We ran r2SCAN on an O atom (bonded to 4 In and 1 Zn; 3.94 Å from the defect) at interstitial H (charge -1; as a hydroxyl; nearest metals In at 2.4 Å, In at 2.7 Å, In at 2.8 Å, Ga at 2.9 Å and In at 3.4 Å) in amorphous InGaZnO_x (In/Ga/Zn molar ratio 10/1/1) (remark: such values missed their lab check; a learned potential made the glass; the structure isn't a minimum in HSE06; it may ionize in a larger cell; metals trap two of the electrons, and in HSE06 such forms are almost never as stable as charge +1; includes a lasting rearrangement of the glass) and found that its NQCC C_Q for ¹⁷O is -0.92 MHz and its η (EFG) is 0.60.
When Ge on As's site at the Ga core of the perfect 60° dislocation in GaAs in F-43m (Burgers vector 1/2⟨110⟩, line along ⟨110⟩, glide plane (111), core structure: glide set, with a 5/7 ring and a single period, one defect per 16.0 Å of line) is calculated with HSE06 on r²SCAN geometries (remark: not checked against measurements), the thermodynamically stable defect charge state at the core, midgap Fermi level is -1 e and the lowest-formation-energy charge state in the bulk crystal, EF at midgap is -1 e.
We ran r2SCAN on polar Pca2₁ ZrO2 containing Pr on 6.25% of cation sites together with compensating O-site vacancies on 1.56% of O sites (stress-free, single Zr30Pr2O63 special quasirandom structure, collective polarization reversal through the Pbcm intermediate with oxygen crossing the cation planes) (remark: not checked against measurements) and found that its polarisation switching barrier is 135.0 meV per formula unit, its energy of the switched state referenced to the as-built state, dopants staying on the same sites is 4.8 meV per formula unit and its spontaneous polarization Ps (half the switched charge along c) is 67.0 μC cm⁻².
When Ni(CH3NC(CH3)NCH2) on the Al-terminated Ni2Al3(10-11) surface is calculated with RPBE//rev-vdW-DF2 (remark: the same calculation in rev-vdW-DF2 missed its lab check), the formation energy w.r.t. Ni(s) + CH4(g) + NH3(g) + H2(g) is 4.04 eV.
We ran transition-state theory on PBE0-D3(BJ) on r²SCAN+rVV10 geometries on one Kr atom in GeSe2 in non-crystalline form (remark: not checked against measurements; a learned potential made the glass; uncertain by an order of magnitude or more; a real film may be far more permeable; in some cells one of the path's saddles is unconfirmed, so the barrier may be too low) and found that its lg P at 25 °C (permeability P in mol/(m·s·Pa), dilute permeant, median over 5 cells) is -28.6, its lg P at 200 °C (permeability P in mol/(m·s·Pa), dilute permeant, median over 5 cells) is -23.3 and its lg P at 400 °C (permeability P in mol/(m·s·Pa), dilute permeant, median over 5 cells) is -20.6.
When an O vacancy with one H 2.5 Å away (charge 0; as H on metal; the missing O was bonded to 1 Ga and 2 Zn; the metals nearest to the vacant site are Ga at 1.6 Å, Zn at 1.7 Å, Zn at 2.3 Å, Ga at 3.2 Å and Ga at 3.4 Å) in gallium zinc oxide (amorphous, 1 Ga per 1 Zn) is calculated with r2SCAN (remark: not checked against measurements; a learned potential made the glass; this form is never the stable one in HSE06), the overall ESR hyperfine broadening from In, Ga and H nuclei (standard deviation σ) is 26.0 mT, the standard deviation of the full EPR spectrum due to In, Ga and H hyperfine splittings excluding the largest-contributing nucleus is 3.1 mT and the participation ratio (PR) of the spin density as a fraction of a roughly 160-atom cell is 0.043.
We ran HSE06-D3(BJ)//r²SCAN+rVV10 with a ωB97M-V cluster correction on the etch step (*Ge)GeF3 + HF(g) + H2O(g) → *GeH + GeF4(g) + H2O(g) (HF breaking the last Ge-Ge back bond, with H2O as the proton's relay; once the site has reacted with 2 HF) on H-terminated Ge(111) (one H per surface Ge atom) (1.25 nm² surface cell) (remark: not checked against measurements; a better way to the gas may need less; may include the relief of strain in an etched pit; other bonds change too; the product probably lies well above its usual form) and found that its desorption energy E_des of both gas-phase products is 0.91 eV.
We ran r²SCAN+rVV10 on polar Pca2₁ HfO2 containing Sc on 6.25% of cation sites together with compensating O-site vacancies on 1.56% of O sites ((111) film with εxx = εyy = -2% in the film plane, one Hf30Sc2O63 SQS supercell, all polar units switched together via the tetragonal phase) (remark: this method missed its lab check; the tetragonal structure is no minimum here, so the path may pass by others; real films switch at far lower fields) and found that its intrinsic coercive field for forward switching, from the steepest slope of the energy path is 14.3 MV/cm and its intrinsic Ec from the steepest slope of the path (backward) is 12.4 MV/cm.